Simulation summary

## Y3Rh2NiIn3 in P31m, No. 157, lutetium substitutional on yttrium, 1/9 substitution
rev-vdW-DF2 results
remark: doubtful: it includes the strain energy of another functional's geometry
substitution energy: 0.12 eV

## CsPbCO3F in P-6m2, No. 187, germanium substitutional on carbon, 1/6 substitution
rev-vdW-DF2 results
remark: doubtful: it includes the strain energy of another functional's geometry
substitution energy: 1.72 eV

## TaNbRu5Co in P4/mmm, No. 123, nickel substitutional on cobalt, 1/4 substitution
BEEF-vdW results
remark: doubtful: it includes the strain energy of another functional's geometry
substitution energy: -0.31 eV

## Sc5Si6 in P2/m, No. 10, magnesium substitutional on scandium (site 2 of 3), 1/20 substitution
PBEsol results
substitution energy: 2.01 eV

## CrTa2NbC4 in R3m, W substituting for Nb, 1 in 4
PBEsol results
substitution energy: 1.45 eV

## Ta2MoMn in P4/mmm, No. 123, niobium substitutional on tantalum, 1/16 substitution
HSE06 results
substitution energy: 0.22 eV

## 2H-WTe2, platinum substitutional on tungsten, 1/8 substitution
SevenNet-0 (machine-learned potential) results
remark: doubtful: it includes the strain energy of another functional's geometry
substitution energy: -0.18 eV

## In3Al3P5Sb in Pm, Fe substituting for Al (site 3 of 3), 1 in 6
LDA results
remark: doubtful: it includes the strain energy of another functional's geometry
substitution energy: 2.44 eV

## Mg2Zn2S3Se in R3m, No. 160, copper substitutional on zinc (next to 4 S), 1/8 substitution
r2SCAN results
substitution energy: 2.02 eV

## β-MoSi2 in P6222, No. 180, iridium substitutional on silicon, 1/18 substitution
LDA results
remark: doubtful: it includes the strain energy of another functional's geometry
substitution energy: 1.56 eV

## CsGaSe2 in C2/c, Bi substituting for Se, 1 in 16
SevenNet-l3i5 (machine-learned potential) results
substitution energy: 2.05 eV

## Hf5N2 in P-1, Ti substituting for Hf (site 3 of 3), 1 in 20
r2SCAN+D3(BJ)-ATM+SOC results
remark: doubtful: it includes the strain energy of another functional's geometry
substitution energy: 0.10 eV

## cubic BaNbO3, arsenic substitutional on niobium, 1/7 substitution
HSE06 results
substitution energy: 4.58 eV

## HfZr3MoC5 in R3m, No. 160, boron substitutional on carbon (site 3 of 5), 1/15 substitution
r2SCAN results
substitution energy: 1.35 eV

## Ta2WAl in P4/mmm, No. 123, zinc substitutional on aluminum, 1/8 substitution
PBEsol results
substitution energy: 0.35 eV

## beta′-Mg9Si5, zinc substitutional on magnesium (4-fold site), 1/18 substitution
PET-OMat-S (machine-learned potential) results
substitution energy: 0.26 eV

## ZrNb3C4 in R-3m, No. 166, boron substitutional on carbon (next to 3 Nb and 3 Zr), 1/16 substitution
MACE-MPA-0 (machine-learned potential) results
substitution energy: 0.45 eV

## Ti5Nb3C2N6 in Pm, No. 6, antimony substitutional on niobium (next to 1 C and 5 N), 1/6 substitution
PET-MAD-S 1.6 (machine-learned potential) results
substitution energy: 6.34 eV

## Ta3ReS6Se2 in Cm, No. 8, phosphorus substitutional on selenium, 1/4 substitution
r2SCAN+D3(BJ) results
substitution energy: 1.51 eV

## Ag7Cu2In3 in Pm, Sn substituting for In (12-fold site), 1 in 9
HSE06 results
substitution energy: 0.28 eV

## PtPd3In4 in R3, No. 146, cobalt substitutional on palladium, 1/12 substitution
r2SCAN+rVV10 results
remark: doubtful: it includes the strain energy of another functional's geometry
substitution energy: 1.65 eV

## Pd2ZnIn in P4/mmm, No. 123, magnesium substitutional on indium, 1/8 substitution
GAM results
remark: doubtful: it includes the strain energy of another functional's geometry
substitution energy: -0.12 eV

## Y2TaPt9 in P4/mmm, No. 123, zirconium substitutional on yttrium, 1/4 substitution
r2SCAN results
substitution energy: -0.08 eV

## LiNbO3-type ZnTiO3 in R3c, No. 161, carbon substitutional on zinc, 1/8 substitution
N12 results
remark: doubtful: it includes the strain energy of another functional's geometry
substitution energy: 4.08 eV